Calculated properties

When an isolated slab with 6 metal-atom layers built from bulk P21/c HfO2 in the (111) orientation (clean surfaces, 2 Gd substituting for Hf and 1 O vacancy per 49 Å² cell, dopants in the subsurface (second) cation layer) is calculated with r2SCAN+rVV10 (remark: this method missed its lab check), the energy of segregation from the middle of the film (negative if exothermic) is -0.608 eV per Gd.